Crystal & Space group & System & Method & Remark & Result \\
\hline
ZrS2 & P21/c & - & GGA-PBEsol & - & lattice constant a 6.045 Å; lattice constant b 6.342 Å; lattice constant c 6.303 Å \\
PdFeSi$_2$ & P2$_1$ & - & MACE-MPA-0 (machine-learned potential) & - & formation energy -0.4 eV per atom \\
BiLi$_5$ & R32 & (10$\bar{1}$0) face, 7.6 Å thick layer & SevenNet-l3i5 (machine-learned potential) & - & surface energy 0.3 J/m² \\
SnSi3 & P-4m2 & In substituting for Sn, 1 in 8 & GGA-PBE & - & lattice constant a 4.049 Å; lattice constant c 5.820 Å; mean distance from the doped site to its 4 nearest neighbours 2.572 Å; change in volume per atom -0.064 % \\
PdCuSn2 & Pnnm & - & RPBE & - & density of states within about 0.2 eV of the Fermi level 0.342 states/eV per atom \\
Heusler Pd$_2$LiGe & - & - & GGA-PBEsol & - & density of states within about 0.2 eV of the Fermi level 0.447 states/eV per atom; mean Fermi velocity 7.151 10⁵ m/s \\
Mg2ZnO3 & P2/m & Li substituting for Zn, 1 in 8 & r²SCAN & - & lattice constant a 5.163 Å; lattice constant b 2.982 Å; lattice constant c 7.305 Å; mean distance from the doped site to its 6 nearest neighbours 2.154 Å; change in volume per atom -0.738 % \\
W$_2$SeTe$_3$ & P3m1 & - & PBE0 & - & calculated widest gap near the Fermi level 1.955 eV; calculated gap between filled and empty levels 1.955 eV \\
Ga$_2$AlPAs$_2$ & P1 & - & GGA-PBE & - & energy of mixing from Ga3PAs2 and Al3PAs2 in the P3m1 structure 2.093 meV/atom \\
ScSbSeSTe & - & sheet & GGA-PBE & doubtful & electron affinity 4.7 eV \\
Ni$_2$GeSi & P2$_1$/m & (010) face, 5.1 Å thick layer & PW91 & - & calculated band gap 0.0 eV \\
orthorhombic nickel monosilicide & Pnma & (001) face, 11.2 Å thick layer & GGA-PBE & - & mean distance to the nearest neighbour 2.283 Å; distance between the film's outermost nuclei 9.784 Å; shortest distance between two atoms 2.254 Å \\
HfZrO$_4$ (HZO) & Pmmn & (100) face, 7.1 Å thick layer & r²SCAN & - & ionization energy 5.9 eV \\
Mo$_2$WNbS$_8$ & P1 & neutral V$_\text{S}$ defect (site 3 of 8), 24-atom supercell, elemental reference states & r²SCAN+D3(BJ) & - & formation energy 3.7 eV \\
Al$_5$PAs$_4$ & R3m & neutral V$_\text{P}$ defect, 40-atom host supercell & GGA-PBEsol & doubtful: the moment doesn't fit the electron count, so bands are partly filled on this k-mesh & calculated gap between filled and empty levels 0.000 eV \\
Ag$_2$O$_3$ (silver(III) oxide) & Fdd2 & neutral V$_\text{Ag}$ defect, 30-atom host supercell & GGA-PBEsol & - & calculated gap between filled and empty levels 0.000 eV \\
Li3AuS2 & Ibam & (010) surface, 11.2 Å film & HSE06@PBE & - & calculated smallest direct gap 2.807 eV \\
SnSiGe2 & P31m & - & GFN1-xTB (tight binding) & - & energy of mixing from SnGe3 and SnSi3 in the P3m1 structure -41.95 meV/atom \\
TaScMg$_2$ & Pmm2 & - & SCAN & - & density of states within about 0.4 eV of the Fermi level 0.907 states/eV per atom \\
MoAsBr & - & Cl$_\text{Br}$ defect in a sheet, substituted fraction x = 1/12 & GGA-PBEsol & - & calculated widest gap near the Fermi level 0.727 eV; calculated gap between filled and empty levels 0.727 eV \\
Zn$_3$GeO$_4$ & R3m & (11$\bar{2}$0) face, 8.5 Å thick layer & r²SCAN & - & electron affinity 4.5 eV \\
WGeSi & Fmm2 & (010) face, 14.0 Å thick layer & GGA-PBE & - & density of states within about 0.2 eV of the Fermi level 0.570 states/eV per atom \\
MgZn2O3 & Imm2 & Mn substituting for Zn, 10% Mn & r²SCAN & - & lattice constant a 3.241 Å; lattice constant b 9.695 Å; lattice constant c 4.552 Å; mean distance from the doped site to its 4 nearest neighbours 2.039 Å; change in volume per atom 0.725 % \\
Si$_2$GeN$_4$ & P2$_1$/m & C$_\text{N}$ defect (site 2 of 4), substituted fraction x = 1/16 & RPBE & - & net spin moment of the cell 1 μB; largest spin moment on one atom 0.725 μB \\
InGaN2 & P3m1 & - & GGA-PBEsol & - & volume 13 Å³ per atom \\
RhLaGe$_3$ & I4mm & - & r²SCAN & - & density of states within about 0.2 eV of the Fermi level 0.320 states/eV per atom \\
FePTe$_3$ & C2/m & - & rev-vdW-DF2 & - & lattice constant a 6.733 Å; lattice constant b 11.70 Å; lattice constant c 6.554 Å; density 6.414 g/cm³; mean distance to the nearest neighbour 2.480 Å; β of the conventional cell 109.5 ° \\
AgCo & P$\bar{6}$m2 & (11$\bar{2}$0) face, 4.0 Å thick layer & MACE-MPA-0 (machine-learned potential) & - & surface energy 1.1 J/m² \\
Sc$_2$CO & R$\bar{3}$m & (10$\bar{1}$0) face, 5.6 Å thick layer & GGA-PBEsol & - & density of states within about 0.2 eV of the Fermi level 0.482 states/eV per atom \\
ZrSn2GeO8 & I-4 & neutral O vacancy (next to 2 Sn and 1 Zr), 24-atom cell & GGA-PBE & - & calculated widest gap near the Fermi level 1.423 eV; calculated gap between filled and empty levels 1.423 eV \\
Sc2Al3InN6 & C2/m & - & SCAN & doubtful: it includes the strain energy of another functional's geometry & energy of mixing from Sc5InN6 and Al5InN6 in the C2/m structure 158.6 meV/atom \\
Al$_4$P$_3$As & Amm2 & neutral V$_\text{P}$ defect (site 1 of 2), 32-atom host supercell & GGA-PBEsol & - & calculated widest gap near the Fermi level 0.703 eV; calculated gap between filled and empty levels 0.000 eV \\